r2SCAN on r2SCAN+rVV10 geometries predicts that a Ta atom (in Cl4Ta; bonded to 4 Cl, and to 3 Rh of the surface) of the adsorbed product of the step TaCl5 → TaCl4* + Cl* on bare Rh(111) surface (adsorbed at an areal density of 1.01/nm²) (remark: the product may have lower forms) has an initial-state Bader charge of Ta (no core hole) of 2.03 e, a Bader charge on core-ionised Ta, counting the hole's positive charge of 1.56 e and an increase in the adsorbate's Bader electron population with the core hole (an overestimate of the charge transfer) of 1.23.

r2SCAN on r2SCAN+rVV10 geometries gives a surface Ta atom (bonded to 10 Ta, and to Ru of the adsorbate; 0.1 Å below the adsorbate-free surface's top heavy atom) beside reacted RuO4 (split into ORu (on Ta) and 3 × O (on Ta)) on bare Ta(110) surface (adsorbed at an areal density of 0.81/nm²) (remark: other products may be lower) an initial-state Bader charge of Ta (no core hole) of 0.18 e and a Bader charge on core-ionised Ta, counting the hole's positive charge of -0.55 e.

r2SCAN+rVV10 gives isolated Ta atom on free-standing monolayer 1H-MoS2 stretched biaxially by 6%, with two closest-spaced S vacancies on opposite faces (at its landing site) a Bader charge of Ta of 0.68 e, a Hirshfeld atomic spin moment, Ta of 0.09 μ_B, a total spin magnetic moment of 1 μ_B and a d_min(Ta–Mo) of 2.56 Å.

r2SCAN predicts that the tantalum-vacancy pair (Ta_{Hf}–V_{O}) in HfZrO4 (space group Pc) (polar orthorhombic phase, Hf and Zr in alternate (001) planes, charge +3, on the O site with 2 Hf at 2.13 to 2.25 Å and 2 Zr at 2.13 to 2.26 Å, atom: Ta with 6 O at 1.90 to 2.18 Å, part of the defect) has a ground-state partial charge on tantalum from Bader analysis of 2.92 e.

r2SCAN on r2SCAN+rVV10 geometries gives a surface Ta atom (bonded to 5 N, and to Cl of the adsorbate; 0.7 Å below the adsorbate-free surface's top heavy atom; one of 2 alike) beside intact adsorbed WCl5 on distorted form of the adsorbate-free c-TaN(100) surface (adsorbed at an areal density of 0.65/nm²) (remark: the thin slab distorts; the surface is metastable, as it has a lower form) an initial-state Bader charge of Ta (no core hole) of 1.96 e and a Bader charge on core-ionised Ta, counting the hole's positive charge of 1.46 e.

r2SCAN gives an added Ta atom in Nb2N (space group P-31m) (having taken the site of one Nb, which it pushed off) a Bader charge on Ta of 0.97 e, a local magnetic moment on Ta of 0 μ_B, a relaxation volume ΔV_rel of 19.6 Å³ and a d_min(Ta-N) of 2.13 Å.

r2SCAN on r2SCAN+rVV10 geometries gives a Ta atom (in C10H30N5Ta; bonded to 5 N, and to O of the surface) of reacted Ta(NMe2)5 (split into C8H24N4Ta (on Hf and O) and C2H6N (on Hf)) on clean m-HfO2(001) (adsorbed at an areal density of 0.95/nm²) (remark: the surface is metastable, as it has a lower form; includes a rearrangement of the slab; other products may be lower) an initial-state Bader charge of Ta (no core hole) of 2.60 e, a Bader charge on core-ionised Ta, counting the hole's positive charge of 2.32 e and an increase in the adsorbate's Bader electron population with the core hole (an overestimate of the charge transfer) of 0.27.